DFT results

Task: estimate the DFT-r2SCAN result for YPu2 [P6/mmm].
Answer: energy change from FM to the most stable non-FM ordering -96 meV per magnetic atom

Task: estimate the DFT-r2SCAN result for SrMnSiO₅ [P1̄, #2].
Answer: energy change from FM to the most stable non-FM ordering -35 meV per magnetic atom